LiLa₂NbO₆ [No. 14], +1.5% shear, axes [001] and [010] by DFT-PBEsol (remark: without LO-TO splitting) => maximum zone-center phonon frequency (no LO-TO splitting) 706 1/cm